Computed values

We ran PBE0-D3(BJ) on gaseous Cu(OAc) and found that its shortest Cu-O distance (centre to ligand) is 2.041 Å, its longest Cu-O distance (centre to ligand) is 2.044 Å, its intrinsic atomic orbital charge on the central Cu is 0.69 e and its Bader charge on the central Cu is 0.68 e.
We ran PBE0-D3(BJ) on gaseous Cu(hfac)(SMe2) (hfac: hexafluoroacetylacetonato) and found that its shortest Cu-O distance (centre to ligand) is 1.959 Å, its longest Cu-O distance (centre to ligand) is 1.981 Å, its Cu-S distance (centre to ligand) is 2.129 Å, its intrinsic atomic orbital charge on the central Cu is 0.64 e and its Bader charge on the central Cu is 0.64 e.
We ran ωB97X-D3(BJ) on gaseous Cu(acac)(SMe2)⁺ (doublet, cation of: (acetylacetonato)(dimethyl sulfide)copper) and found that its shortest Cu-O distance (center to ligand) is 1.817 Å, its longest Cu-O distance (center to ligand) is 1.868 Å, its Cu-S distance is 2.252 Å, its O-Cu-O angle is 99 degrees, its smallest O-Cu-S angle is 100 degrees and its largest O-Cu-S angle is 161 degrees.
We ran ωB97X-D3(BJ) on gaseous Cu(acac)(NH3)⁺ (doublet, cation of: (acetylacetonato)(ammine)copper) and found that its shortest Cu-O distance (center to ligand) is 1.803 Å, its longest Cu-O distance (center to ligand) is 1.868 Å, its Cu-N distance is 1.981 Å, its smallest N-Cu-O angle is 98 degrees, its largest N-Cu-O angle is 162 degrees and its O-Cu-O angle is 99 degrees.
When gaseous Cu(hfac)(NMe3) (hfac: hexafluoroacetylacetonato) is calculated with PBE0-D3(BJ), the shortest Cu-O distance (centre to ligand) is 1.865 Å, the longest Cu-O distance (centre to ligand) is 2.200 Å, the Cu-N distance (centre to ligand) is 1.943 Å, the intrinsic atomic orbital charge on the central Cu is 0.65 e and the Bader charge on the central Cu is 0.66 e.